Simulation summary

Crystal  Space group  Case  Functional  Surface energy γ [J m⁻²]
gallium ruthenium nitride Ga35RuN36  Cm  (1 1 0) face  r²SCAN  1.72